Calculated properties

Compound	Case	Theory	Remark	Electromechanical coupling kt² [%]
wurtzite AlN with Zn on 8.33% of the cation sites and Ti on 8.33% of the cation sites	(0001) film at +1% biaxial strain, one quasi-random Al40Zn4Ti4N48 cell	r2SCAN+rVV10	this method missed its lab check	11.0
wurtzite-structure AlN containing 16.7 at.% zinc and 16.7 at.% silicon relative to total cations	(0001) film, εxx = εyy = -2%, single SQS cell (Al32Zn8Si8N48)	r2SCAN+rVV10	this method missed its lab check	2.1
wurtzite Al0.75Sc0.25N with La on 16.7% of the cation sites	(0001) film at 0% biaxial strain, one quasi-random Al28Sc12La8N48 cell	LDA	the same calculation in r2SCAN+rVV10 missed its lab check	14.7
wurtzite GaN with Gd on 33.3% of the cation sites	(0001) film at -1% biaxial strain, one quasi-random Ga32Gd16N48 cell	r2SCAN+rVV10	not checked against measurements	5.5
yttrium-doped wurtzite Al0.75Sc0.25N (16.7% of cation sites)	(0001) film, εxx = εyy = +1%, single SQS cell (Al28Sc12Y8N48)	r2SCAN	the same calculation in r2SCAN+rVV10 missed its lab check	23.3
wurtzite-structure AlN containing 8.33 at.% zinc and 8.33 at.% zirconium relative to total cations	(0001) film, εxx = εyy = -2%, single SQS cell (Al40Zn4Zr4N48)	r2SCAN+rVV10	this method missed its lab check	5.0
wurtzite GaN with Zn on 12.5% of the cation sites and Si on 12.5% of the cation sites	stress-free, one quasi-random Ga36Zn6Si6N48 cell	HSE06	not checked against measurements	1.3
wurtzite-structure AlN containing 4.17 at.% strontium and 4.17 at.% hafnium relative to total cations	relaxed lattice parameters and positions (zero stress), one Al44Sr2Hf2N48 SQS, no configurational averaging	HSE06	the same calculation in r2SCAN+rVV10 missed its lab check	8.6